Simulation summary

compound	space group	case	method	remark	result	observed
antifluorite Mg2Sn	Fm-3m	-	r2SCAN meta-GGA	-	net moment 0.00 μB per atom	-
perovskite InCrO3(140) surface	-	-	r2SCAN+U	-	surface energy 1.84 J/m²	-
Al31Sn2Sb15As16	P1	-	HSEsol	-	net moment 0.00 μB per atom	-
LuZnAsO	P4/nmm	(103) surface	r2SCAN meta-GGA	may be polar	surface energy 0.94 J/m²	-
LaMoO4	P21/c	-	r2SCAN+U	-	largest atomic moment 0.47 μB; magnetisation 0.00 T; lead of parallel spins over the best other order -7 meV per magnetic atom	-
HfTi7N8	Fm-3m	-	r2SCAN meta-GGA	-	energy of formation -1.92 eV per atom	-
Fe3CoB4(111) surface	Pmm2	slab: large	RPBE	-	adsorption energy of H by RPBE -0.25 eV; adsorption energy of N by RPBE -0.16 eV; adsorption energy of H less that of N by RPBE -0.09 eV	-
alpha-PbO2-type SnO2	Pbcn	no spin	r2SCAN+rVV10	-	energy of formation -1.93 eV per atom	SnO2 (rutile, P42/mnm): formation enthalpy -138.8 kcal/mol